DFT results

- bare Cu(100) surface, ordered monolayer of the thiol C10H5F17S (R-SH → RS* + ½ H2, R = 1H,1H,2H,2H-perfluorodecyl), grafting density 3.16 molecules/nm², 1 per simulation cell: optB88-vdW on rev-vdW-DF2 geometries (remark: not checked against measurements; without the metal adatoms that real thiolates bind) ΔE_rxn per molecule (vs uncoated surface + gas, negative if favourable) -2.54 eV
- bare m-HfO2(001) surface, ordered monolayer of the thiol C12H10S (R-SH → RS* + H*, R = biphenyl-4-yl, H* on a surface anion), grafting density 2.53 molecules/nm², 2 per simulation cell: rev-vdW-DF2 (remark: not checked against measurements; includes a rearrangement of the surface) ΔE_rxn per molecule (vs uncoated surface + gas, negative if favourable) -2.22 eV, area-normalized reaction energy with respect to the uncoated substrate and the vapor (negative values favorable) -5.6 eV/nm²
- clean α-Al2O3(0001) surface, ordered monolayer of the phosphonic acid C10H6F17O3P (R-PO(OH)2 → RPO3H* + H*, R = 1H,1H,2H,2H-perfluorodecyl, H* on a surface anion), grafting density 2.56 molecules/nm², 1 per simulation cell: r²SCAN+rVV10 on rev-vdW-DF2 geometries (remark: not checked against measurements; protons moved, so the layer isn't quite the equation's product; includes a rearrangement of the surface) ΔE_rxn per molecule (vs uncoated surface + gas, negative if favourable) -5.33 eV